We ran harmonic transition-state theory on optB88-vdW//rev-vdW-DF2 on *SiH3I → *SiH3 + *I on NbSi2(10-12) (Si-terminated) (remark: the same calculation in rev-vdW-DF2 missed its lab check on barriers; it probably has a faster way to split) and found that its log₁₀ of the forward rate constant kf (s⁻¹) at 200 °C is 10.2, its log₁₀ of the forward rate constant kf (s⁻¹) at 300 °C is 10.6, its log₁₀ of the forward rate constant kf (s⁻¹) at 400 °C is 10.8, its base-10 logarithm of the per-site reverse rate constant in s⁻¹ at 300 °C and unit coverages is -0.1 and its log₁₀ of the surface reaction probability per collision from the gas phase at 300 °C is -0.8.